DFT results

Nb₂Co₃Cu in R3̄m, #166, -1% biaxial strain parallel to (101̄0)
functional: DFT-PBEsol
density of states within about 0.2 eV of the Fermi level: 1.320 states/eV per atom
energy relative to the unstrained cell: 3.480 meV/atom
mean in-plane stress, positive in tension: -4.583 GPa

Cu₅Ag₄ in I4/m, #87
functional: WC
density of states within about 0.2 eV of the Fermi level: 0.311 states/eV per atom

SrCaFeGeO₆ in F4̄3m, #216
functional: BEEF-vdW
density of states within about 0.2 eV of the Fermi level: 0.184 states/eV per atom
spin polarisation near the Fermi level: 78.64 %
largest spin moment on one atom: 3.214 μB

YScTi₂V₂Ir₄ in C222, #21, -4.5% biaxial strain in (001), no Poisson relaxation
functional: MVS
density of states within about 0.2 eV of the Fermi level: 0.595 states/eV per atom

TiPtIn in P6₃/mmc, #194
functional: DFT (LDA)
density of states within about 0.2 eV of the Fermi level: 0.660 states/eV per atom

La₄AsS₃ in R3̄m, #166
functional: DFT (r2SCAN)
remark: doubtful: differences from other cells or methods may come from unequal k-meshes, smearings or other settings
density of states within about 0.2 eV of the Fermi level: 0.453 states/eV per atom

LaZn₄ in Cmcm, #63, [001]–[100] shear strain: +3.6%
functional: SCAN+rVV10
density of states within about 0.2 eV of the Fermi level: 0.523 states/eV per atom

Hf2Zr3N4 in P-3m1
functional: DFT-PBEsol
remark: doubtful: the average over energy may be far from the value at the Fermi level itself, and can even change the other way
density of states within about 0.2 eV of the Fermi level: 0.477 states/eV per atom

ordered Zn₄Al₀.₅Ga₀.₅ in C2/m, #12, -1.5% biaxial strain in (001), no Poisson relaxation
functional: HISS
density of states within about 0.2 eV of the Fermi level: 0.229 states/eV per atom
mean in-plane stress, positive in tension: -3.011 GPa

Zr₈OsRu in P1̄, #2, uniaxial strain ∥ [001]: +1.6%, transverse dimensions constant
functional: hybrid DFT (HSE06)
density of states within about 0.2 eV of the Fermi level: 0.911 states/eV per atom
energy relative to the unstrained cell: 4.069 meV/atom
uniaxial stress, positive in tension: 3.597 GPa

hexagonal yttrium disilicide
functional: DFT-PBEsol
density of states within about 0.2 eV of the Fermi level: 0.579 states/eV per atom
mean Fermi velocity: 6.967 10⁵ m/s

Ga₂S₂Te in R3̄m, #166, -2% biaxial strain parallel to (0001)
functional: TM
density of states within about 0.2 eV of the Fermi level: 0.234 states/eV per atom

CoNi₈ in I4/mmm, #139
functional: DFT (LDA)
density of states within about 0.2 eV of the Fermi level: 1.451 states/eV per atom
spin polarisation near the Fermi level: -77.35 %
largest spin moment on one atom: 1.697 μB

1T-zirconium ditelluride, under uniaxial strain of +1.6% in the [11̄00] direction
functional: HSE06+D3(BJ)
density of states within about 0.2 eV of the Fermi level: 0.116 states/eV per atom

CrRu₂ in C2/m, #12, +2.4% biaxial strain parallel to (001)
functional: BLYP
density of states within about 0.2 eV of the Fermi level: 1.095 states/eV per atom

Ta5RuGe2 in P-4m2, on the lattice of V5RuGe2
functional: DFT (r2SCAN)
density of states within about 0.2 eV of the Fermi level: 0.303 states/eV per atom

Ni₈Zn in I4/mmm, #139
functional: DFT-PBEsol
density of states within about 0.2 eV of the Fermi level: 1.553 states/eV per atom
spin polarisation near the Fermi level: -69.19 %
largest spin moment on one atom: 0.509 μB

Te₃Se₄ in C2/m, #12, at a pressure of 4.5 GPa
functional: rev-vdW-DF2
remark: doubtful: it relaxed to a cell whose proportions differ from the given one's by over 8%
density of states within about 0.2 eV of the Fermi level: 0.444 states/eV per atom

CmO₂ in Fm3̄m, #225
functional: PBEsol+U
remark: doubtful
density of states within about 0.2 eV of the Fermi level: 0.577 states/eV per atom
mean Fermi velocity: 2.209 10⁵ m/s
spin polarisation near the Fermi level: 100 %

NiMoCl₆ in R3̄, #148
functional: WC
density of states within about 0.2 eV of the Fermi level: 0.482 states/eV per atom
largest spin moment on one atom: 1.290 μB

Lu2Mo2C3 in C2/m, -1.5% biaxial strain in the (001) plane
functional: SCAN
density of states within about 0.2 eV of the Fermi level: 0.287 states/eV per atom

PdAu₆ in R3̄m, #166
functional: DFT-PBEsol
density of states within about 0.2 eV of the Fermi level: 0.296 states/eV per atom

Sn₃S₃Se₂Te in P3m1, #156
functional: rev-vdW-DF2
density of states within about 0.2 eV of the Fermi level: 0.195 states/eV per atom

TiNb4C4 in I4/m
functional: optB86b-vdW
density of states within about 0.2 eV of the Fermi level: 0.479 states/eV per atom

Fe₄PtPd in F4̄3m, #216, uniaxial strain ∥ [001]: +2%, transverse dimensions constant
functional: DFT (LDA)
density of states within about 0.2 eV of the Fermi level: 0.790 states/eV per atom
spin polarisation near the Fermi level: -5.56 %
largest spin moment on one atom: 2.206 μB
energy relative to the unstrained cell: 4.527 meV/atom
uniaxial stress, positive in tension: 6.728 GPa

NiAu₆In₂ in C2/m, #12
functional: DFT-PBEsol
density of states within about 0.2 eV of the Fermi level: 0.365 states/eV per atom

Sc3HfCo4 in Pmmm, -0.75% biaxial strain in the (001) plane
functional: BEEF-vdW
density of states within about 0.2 eV of the Fermi level: 0.430 states/eV per atom
spin polarisation near the Fermi level: 46.65 %
largest spin moment on one atom: 0.607 μB

Pt₂MnGa in Fm3̄m, #225, using the Ni₂MnGa cell parameters
functional: TPSS
density of states within about 0.2 eV of the Fermi level: 0.551 states/eV per atom
mean Fermi velocity: 4.928 10⁵ m/s
spin polarisation near the Fermi level: -31.14 %
largest spin moment on one atom: 3.356 μB

Nb₅Ir in Cmmm, #65
functional: DFT-PBEsol
density of states within about 0.2 eV of the Fermi level: 0.588 states/eV per atom

MgMoF₆ in R3̄, #148
functional: DFT (r2SCAN)
density of states within about 0.2 eV of the Fermi level: 0.884 states/eV per atom
spin polarisation near the Fermi level: 100 %
largest spin moment on one atom: 1.734 μB

Ba₂RuPdZn in Imm2, #44
functional: SOGGA11
density of states within about 0.2 eV of the Fermi level: 0.641 states/eV per atom

CrNi2Rh in P4/mmm
functional: TM
density of states within about 0.2 eV of the Fermi level: 1.214 states/eV per atom
mean Fermi velocity: 2.491 10⁵ m/s
spin polarisation near the Fermi level: 59.41 %
largest spin moment on one atom: 2.238 μB